[r2SCAN] MnCu2Zn in F-43m: volume = 13 Å^3/atom
[r2SCAN] Bi2Rh4MgLu in R-3m, rhombohedral: net magnetization = 0.2 μB per atom
[r²SCAN+rVV10] Pt2PdI6 in P2_1/c, monoclinic: formation energy per atom = -0.2 eV atom⁻¹
[mBJ] Ba3LaBi3 in R3c: calculated mBJ band gap indirectness (E_dir − E_g) = 0.00 eV
[r2SCAN] CuTmS2 in Pnma, orthorhombic: formation energy per atom = -1.6 eV atom⁻¹
[r²SCAN+U] Mn3BaO4 in I-42m, tetragonal: formation energy per atom = -2.1 eV atom⁻¹
[r²SCAN+rVV10] VMn2LiO6 in R3, rhombohedral (remark: the magnetic order is undecided): max. atomic moment = 3.65 μ_B, magnetization = 0.25 T, E(lowest non-FM order) − E(FM) = -20 meV per magnetic atom
[r2SCAN] In2ZrMg in I4/mmm, tetragonal: volume = 22 Å^3/atom
[r²SCAN+U+rVV10] rubidium cobalt trichloride in P6_3/mmc, hexagonal: net magnetization = 0.0 μB per atom
[HSE06] MgLiP in P4/nmm, tetragonal: volume = 18 Å^3/atom
[r²SCAN+U] Mn2OBr2 in I4/mmm: net magnetization = 0.0 μB per atom
[r2SCAN] SnBaLi2Se4 in I-42m, tetragonal: formation energy per atom = -1.4 eV atom⁻¹